Calculated properties

Within r²SCAN, W-site Si at the symmetric tilt grain boundary with (112) boundary plane and [1-10] tilt axis in C11b WSi2 (antisite areal density 1/0.82 nm⁻²) (remark: not checked against measurements; the antisite atom relaxes over 1 Å off that site) is found to have an E_seg,min (from a substitutional site in bulk WSi2, negative if bound) of -2.89 eV.